Task: estimate the r²SCAN+rVV10 with HSE06 band edges result for an Al$_\text{Sb}$ center in orthorhombic AlSb$_{3}$Sr$_{3}$ (Cmce) (8f (0, 0.21, 0.39), growth conditions giving the lowest defect formation energy).
Answer: E$_{form}$ (E$_{F}$ at midgap) 1.92 eV